{"formula": "Pb2SeTe", "sg": "P4/mmm", "xc": "GAM", "volume [Å³ per atom]": 35.7}
{"formula": "PtSn2S3Se3", "sg": "P3m1", "case": "at 3 GPa", "xc": "r2SCAN+D3(BJ)", "volume [Å³ per atom]": 21.3}
{"formula": "InMg2SbO6", "sg": "R3", "case": "+2% uniaxial strain along [0001]", "xc": "LAK", "volume [Å³ per atom]": 11.5}
{"formula": "Ni2AuCuIn8", "sg": "P422", "xc": "HSE12+SOC", "volume [Å³ per atom]": 19.7}